Calculated properties

Formula	Space group	System	Theory	Remark	Result
an O vacancy near the interface of amorphous La2O3 on amorphous SiO2	-	5.8 Å into the amorphous SiO2 from interface 2, at a site bonded to 2 Si	DFT (r2SCAN)	one site in one model; includes a wider rearrangement of the stack; not converged with the cell's size; an unsure charge correction; the same calculation in HSE06 missed its lab check	E(+2/0) − EV, with EV of amorphous La2O3 2.10 eV
CH3CH2OH(a) → CH3CH2O(a) + H(a) on Ru(0001) precovered with 1.3 1,5-COD/nm²	-	1.59 nm² cell, cod: 1,5-cyclooctadiene	RPBE//rev-vdW-DF2	not checked against measurements	surface reaction energy ΔE, each adsorbate in its own cell -0.52 eV
HCOOH* dissociation into HCO* and OH* on Mo(321) with 2.7 preadsorbed CH2CHCH2 per nm²	-	supercell area of 1.11 nm²	RPBE//rev-vdW-DF2	-	reaction barrier measured from the adsorbed reactant 0.32 eV; reverse Ea relative to isolated adsorbed products 1.60 eV; transition-state destabilization relative to the clean surface, both energies referenced to the gas (positive = less stable) 0.47 eV
amorphous InGaZn4O7 capped with amorphous HfO2	-	O atom (bonded to 1 Al at 1.82 Å, 1 Ga at 1.89 Å and 1 In at 2.08 Å; bonded to the added Al; 3.3 Å into the amorphous InGaZn4O7 from the interface) at Al on Zn's site with added H (charge +2; 3.6 Å into the amorphous InGaZn4O7 from the interface) in a stack	r2SCAN ΔSCF on HSE06 geometries	atoms' shifts narrowly missed their lab check; one small model of the interface	O 1s binding energy shift with respect to the same atom without the defect 1.25 eV
wet-etch step in which aqueous H2PO4⁻ breaks the Si-N bond of the SiCN cluster model Si(CH3)(OH)2-NHSiH3	-	associative pathway, 3 additional explicit waters, etchant concentration 1 mol/L	LC-ωPBE-D3(BJ)/SMD//B3LYP-D4	this method missed its lab check	ΔG of the reactant complex vs. separated reactants (25 °C) 10.5 kJ/mol; free energy of the Si–O bond-forming transition state TS1 relative to the isolated reactants at 25 °C 65.3 kJ/mol; ΔGIM relative to the sum of the isolated reactants (adduct intermediate, T = 25 °C) 19.2 kJ/mol; ΔG(isolated reactants → transition state 2) for cleavage of the Si–N bond at 25 °C 23.2 kJ/mol; free energy of the product complex with respect to the isolated reactants at 25 °C -16.4 kJ/mol
gaseous MoS	-	name: molybdenum monosulfide	binary-encounter-Bethe (BEB) theory on G0W0 levels//ωB97X-D3(BJ)	not checked against measurements	electron-impact total ionization cross section (TICS) at 8 eV 0.109 Å²; electron-impact total ionization cross section (TICS) at 10 eV 0.859 Å²; electron-impact total ionization cross section (TICS) at 12 eV 2.40 Å²; electron-impact total ionization cross section (TICS) at 15 eV 4.53 Å²; electron-impact total ionization cross section (TICS) at 20 eV 7.03 Å²; electron-impact total ionization cross section (TICS) at 30 eV 9.78 Å²
wurtzite AlN	No. 186	O_N-O_N, charge +1, spin 1/2, about Cs symmetry, nucleus: Al with 3 N at 1.88 to 1.91 Å and 1 O at 1.98 Å, 2.96 Å from the atom with the most spin, mean of 2 alike	PBEsol on HSE06 geometries	this charge is never the stable one	²⁷Al quadrupolar coupling constant 10.3 MHz; local spin population from Voronoi analysis 0.096 electrons
interstitial H in amorphous Sn-Zn oxide (Sn:Zn = 1:1)	-	mean over samples	HISS + transition-state theory with r2SCAN prefactors	a learned potential made the glass; the activation energy is too high, to judge by measurements on In-Ga-Zn oxides	log10 D (cm²/s) at 100 °C, q = +1 -18.7; log10 D (cm²/s) at 200 °C, q = +1 -15.0; log10 D (cm²/s) at 300 °C, q = +1 -12.6; log10 D (cm²/s) at 400 °C, q = +1 -11.0
TiCpCl3 adsorbed on Al-terminated Al3Ti(110) precovered with 2.9 CH3CH(CH2)CH3 per nm²	-	supercell area of 1.4 nm²	r2SCAN+rVV10//rev-vdW-DF2	the same calculation in rev-vdW-DF2 missed its lab check on clean surfaces; the program warned about an electronic state; may include the slab's own magnetism; the search may have missed a lower arrangement of the layer	change in adsorption energy relative to the clean surface (positive = weaker binding) 0.14 eV
bare Ti(0001) surface	-	ordered monolayer of the carboxylic acid C5H10O2 (R-COOH → RCOO* + ½ H2, R = butyl), packing density 5.39 molecules/nm², 2 per supercell	BEEF-vdW on rev-vdW-DF2 geometries	not checked against measurements; r2SCAN+rVV10's magnetism here may be an artefact	work function Φ of the uncoated substrate 4.53 eV
monoclinic HfO2	-	W_Hf-Mg_Hf, charge -1, spin 1/2, about C1 symmetry, nucleus: Hf with 7 O at 2.04 to 2.23 Å, 3.42 Å from the atom with the most spin	r2SCAN on HSE06 geometries	-	local spin population from Voronoi analysis 0.005 electrons
m-ZrO2	-	point defect F_O, oxygen site having 3 zirconium neighbours, mean distance 2.09 Å, excess of spin-up over spin-down worth 0 μB at charge +1 and 1 μB at charge 0	hybrid DFT (HSE06)	-	mass-weighted atomic displacement between the relaxed +1 and 0 charge states 1.58 amu^½ Å; ΔR_max between charge states +1 and 0 0.18 angstrom
ferroelectric Pca2_1 HfO2(001) film sandwiched between W(110) electrodes under short-circuit conditions	-	8 cation planes thick, bcc W strained to fit the film, abrupt single-domain model, polarization counted from cubic fluorite, with 1 O removed for each outermost cation at its top interface	r2SCAN+rVV10	not checked against measurements	difference in average electron barrier height of the two interfaces (polarization up minus down) -0.89 eV; up-polarity energy with respect to down polarity 0.59 J/m²; top-electrode voltage needed to cancel the built-in energy bias between the two polarities, to first order -0.56 V
rutile TiO2 with 2 Ti replaced by In and 1 oxygen vacancy in a supercell of 24 formula units	-	lowest-energy arrangement identified, zero stress, space group P1, ideal rutile cell setting with a ≤ b	DFT (LDA)	not checked against measurements; the rutile cell can't hold a distortion that may lower it; undoped rutile TiO2 comes out much too soft; includes local shifts around the defects	average polar displacement of Ti along a 0.005 angstrom; average polar displacement of Ti along b 0.004 angstrom; polar displacement parallel to c averaged over titanium sites 0.005 angstrom
cubic BN	-	point defect Pt_B	DD-RSH-CAM	spin-orbit coupling matters here, and is left out; less sure for a partly filled d or f shell	E(2+/+) - E_VBM 1.04 eV; E_CBM - E(2+/+) 5.50 eV; E(+/0) - E_VBM 2.08 eV; E_CBM - E(+/0) 4.46 eV; E(0/-) - E_VBM 4.05 eV; E_CBM - E(0/-) 2.49 eV
bare Cu(111)	-	C atom (in C10H14CuO4; bonded to H, 2 C and Cu) of the adsorbed product of the step Cu(acac)2 → Cu(acac)* + acac*, coverage 1.14 per nm²	RPBE ΔSCF on r2SCAN+rVV10 geometries	its lab check passed, but had no case like this; the product may have lower forms	C 1s BE (vs. EF, one-point calibration to experiment) 284.11 eV
P21/c monoclinic phase of HfO2 with Ca dopants on 3.12% of cation sites and Mo co-dopants on 3.12%	-	fully relaxed, single Hf30CaMoO64 SQS	r2SCAN+rVV10	-	monoclinic angle β 99.2 degrees; V/N_cation 34.26 Å³
a-In–Ga–Zn–O with cation ratio In:Ga:Zn = 3:2:1	-	O atom (bonded to 3 In and 1 Ga at 2.10 to 2.18 Å), pristine, quenched model 3	HSE06 on r2SCAN geometries	such values missed their lab check; a learned potential made the glass	¹⁷O NMR quadrupolar coupling parameter C_Q 1.94 MHz
trigonal intermetallic Cu2Al3	No. 164	isolated [10-10] wire in vacuum, 0.99 nm in diameter,, 38 atoms/cell, cell formula Al22Cu16	PBEsol on rescaled r2SCAN geometries	this method missed its lab check on elements' work functions; run without spin, though it may be magnetic	electron work function 4.40 eV
alpha-quartz GeO2	-	H_i-Al_Ge, charge +1, spin 1/2, about C1 symmetry, nucleus: Ge with 4 O at 1.73 to 1.75 Å, 4.02 Å from the atom with the most spin	r2SCAN on HSE06 geometries	HSE06, which gave the structure, may spread the hole too far	CQ(⁷³Ge) 10.4 MHz; local spin population from Voronoi analysis -0.002 electrons
amorphous Ga-Zn oxide (Ga:Zn = 5:1)	-	Ga atom (bonded to 4 O; to 5 O without the defect; 2.32 Å from the defect) at an O vacancy (charge +2; the missing O was bonded to 3 Ga; nearest metals Ga at 2.3 Å, Ga at 2.3 Å, Ga at 2.9 Å, Ga at 3.0 Å and Zn at 3.3 Å)	DFT (r2SCAN)	such values missed their lab check; a learned potential made the glass; includes a lasting rearrangement of the glass	gallium-71 quadrupolar coupling C_Q -23.3 MHz; electric field gradient asymmetry parameter 0.74
hexagonal tantalum nitride TaN	No. 189	ε polymorph, pulled along [2-1-10] with the five other stress components held at zero	DFT-PBEsol	-	true tensile stress at 1% strain 4.46 GPa; true tensile stress at 2.5% strain 10.9 GPa; true tensile stress at 5% strain 21.1 GPa; true tensile stress at 7.5% strain 30.3 GPa; true tensile stress at 10% strain 38.7 GPa; true tensile stress at 12.5% strain 45.9 GPa
amorphous In-Ga-Zn oxide (In:Ga:Zn = 2:1:1)	-	Zn atom (neighbours O at 1.90, 1.92, 2.04 and 2.20 Å; nearest metal Zn at 2.90 Å; 3.39 Å from the defect) at an O vacancy (charge +2; the missing O was bonded to 1 In, 2 Ga and 1 Zn; nearest metals Ga at 2.1 Å, Ga at 2.3 Å, In at 2.7 Å, Ga at 3.0 Å and Zn at 3.0 Å)	DFT (r2SCAN)	such values missed their lab check; a learned potential made the glass; includes a lasting rearrangement of the glass	⁶⁷Zn quadrupole coupling C_Q (eQV_zz/h) -36.2 MHz; electric field gradient asymmetry parameter 0.33
wurtzite GaN	-	Ga_i-P_N, spin magnetic moments of 0 and 1 μB in charge states +3 and +2, respectively, metastable in charge state +3	hybrid DFT (HSE06)	one charge is never the lowest (negative U)	mass-weighted atomic displacement between the relaxed +3 and +2 charge states 4.65 amu^½ Å; ΔR_max between charge states +3 and +2 0.34 angstrom